- Ca2PdIn [P4/mmm]: HSEsol (remark: doubtful) mean carrier speed at the Fermi energy 7.484 10⁵ m/s
- MoNi [Pmma], cell parameters taken from MoRh: DFT (PBEsol) (remark: doubtful) mean carrier speed at the Fermi energy 2.844 10⁵ m/s
- AuAg [Pmmn]: r2SCAN-L (remark: doubtful) mean carrier speed at the Fermi energy 10.89 10⁵ m/s
- MgAl3 [Pm-3m], on the lattice of MgGa3: mBEEF (remark: doubtful) mean carrier speed at the Fermi energy 12.96 10⁵ m/s
- IrCu3 [P-6m2]: r2SCAN+SOC (remark: doubtful) mean carrier speed at the Fermi energy 4.731 10⁵ m/s
- Ta2MoGa [P4/mmm]: optB88-vdW (remark: doubtful) mean carrier speed at the Fermi energy 3.702 10⁵ m/s
- MgZr3 [I4/mmm], biaxial ε∥ = +0.75%, (001) plane: r2SCAN meta-GGA mean carrier speed at the Fermi energy 2.389 10⁵ m/s, strain energy 1.054 meV/atom, avg. in-plane stress (+ = tension) 1.042 GPa
- InSb [P21/m]: HSE06 hybrid DFT mean carrier speed at the Fermi energy 10.41 10⁵ m/s
- ZrIr2Zn [P4/mmm]: LAK (remark: doubtful) mean carrier speed at the Fermi energy 5.880 10⁵ m/s
- ZnRh2In [Fm-3m]: r2SCAN meta-GGA (remark: doubtful) mean carrier speed at the Fermi energy 7.047 10⁵ m/s
- Hf2CuGa [Fm-3m]: DFT (PBEsol) (remark: doubtful) mean carrier speed at the Fermi energy 3.024 10⁵ m/s
- PdCd [Pm-3m]: LAK (remark: doubtful) mean carrier speed at the Fermi energy 7.983 10⁵ m/s
- In2SnPb [I-4m2], uniaxial strain ∥ [010]: -2%: r2SCAN+rVV10 (remark: doubtful) mean carrier speed at the Fermi energy 10.17 10⁵ m/s
- α-tantalum hemicarbide, shear strain of +1.2% between the [11-20] and [1-100] directions: WC (remark: doubtful) mean carrier speed at the Fermi energy 4.034 10⁵ m/s
- Ca2PdRh [Fm-3m], cell parameters taken from Ca2PdAu: HSE06 hybrid DFT (remark: doubtful) mean carrier speed at the Fermi energy 8.235 10⁵ m/s
- TiPtAuLi [I-4m2], cell parameters taken from TiPtAuCu: AM05 mean carrier speed at the Fermi energy 2.099 10⁵ m/s
- YGa [Cmcm]: r2SCAN meta-GGA (remark: doubtful) mean carrier speed at the Fermi energy 2.911 10⁵ m/s
- AuCu2Ag [Pmmm]: r2SCAN+rVV10 mean carrier speed at the Fermi energy 10.88 10⁵ m/s
- L1₂-ordered Pt3Ag: SCAN mean carrier speed at the Fermi energy 4.239 10⁵ m/s
- TaNbMn2 [P4/mmm], cell parameters taken from HfNbMn2: r2SCAN+rVV10 (remark: doubtful) mean carrier speed at the Fermi energy 5.034 10⁵ m/s
- ScZnGaSi [Pmmm], cell parameters taken from ScZnGaAl: WC+SOC (remark: doubtful) mean carrier speed at the Fermi energy 6.139 10⁵ m/s
- LaCuTe [P-6m2]: AM05+SOC (remark: doubtful) mean carrier speed at the Fermi energy 3.377 10⁵ m/s
- Li2In [I4/mmm], cell parameters taken from Mg2In: HSE06 hybrid DFT (remark: doubtful) mean carrier speed at the Fermi energy 9.139 10⁵ m/s
- BaSrPdSi [R3m]: optB86b-vdW (remark: doubtful) mean carrier speed at the Fermi energy 2.732 10⁵ m/s